According to r²SCAN+rVV10, C<sub>10</sub>H<sub>8</sub>CuN<sub>2</sub>O<sub>6</sub>V<sub>2</sub> (space group P-1, no. 2) has an energy of formation of -0.67 eV/atom. At the r²SCAN+rVV10 level, Ba<sub>4</sub>In<sub>2</sub>Te<sub>2</sub>S<sub>5</sub> (space group P4/mbm, no. 127) shows a mean electron mass of 2.70 m_e.